{"formula": "low-density amorphous structure of InGaZnO4 at 5.53 grams per cubic centimetre", "case": "O atom (bonded to 3 Ga; 3.63 Å from the defect) at interstitial H (charge +1; as a hydroxyl; nearest metals Ga at 2.4 Å, Ga at 2.6 Å, Zn at 2.6 Å, Zn at 2.9 Å and Ga at 3.0 Å)", "xc": "LAK on r2SCAN geometries", "remark": "such values missed their lab check; a learned potential made the glass", "C_Q (e²qQ/h) of ¹⁷O [MHz]": 4.99}